First-principles data

At the r2SCAN meta-GGA level, hexagonal Zr5Sb3N [P63/mcm] shows a calculated band gap of 0.0 eV.